First-principles data

r2SCAN predicts that Zn2Au3Pd3Ca8 (space group Fmm2) has an average distance from Pd to its 2 nearest neighbors of 2.712 Å.